Calculated properties

LDA run on Y4SeS3Cl4 [Fmm2] (remark: doubtful: it includes the strain energy of another functional's geometry) finished: energy relative to the composition-weighted average of YSCl and YSeCl in their Pmmn forms = 3.244 meV atom⁻¹